Calculated properties

A (11-20) film of NiCu (about 7 Å thick ({110} on the underlying cubic axes), with Ru for the outermost Cu) was studied in DFT (r2SCAN), where its electron work function equals 4.35 eV. Within DFT (r2SCAN), the ThRhAl(10-10) surface (P-62m, no. 189) (12.3 Å thick film) is found to have an electron work function of 2.81 eV. Within DFT (r2SCAN), the Sc₂Ni₂In(100) surface (P4/mbm, no. 127) (3.5 Å thick film) is found to have an electron work function of 3.15 eV. Within DFT (PBEsol), the TaPtAl₂(010) surface (Pmc2₁, no. 26) (17.0 Å thick film) is found to have an electron work function of 4.12 eV.